Task: estimate the r²SCAN on r²SCAN+rVV10 geometries result for a surface W atom (bonded to H and 10 W; level with the adsorbate-free surface's top heavy atom; one of 2 alike) beside the adsorbed product of the step N2H4 → NHNH2* + H* (N2H4 dissociates at a bond to H) on pristine tungsten (110) substrate (coverage 0.88 × 10¹⁴ cm⁻²) (remark: the product may have lower forms).
Answer: Bader charge on W in the ground state 0.08 e, final-state partial charge on W from Bader analysis, including the charge of the core hole -0.50 e and spread of the W 4f7/2 initial-state shifts across like atoms (highest minus lowest) 0.05 eV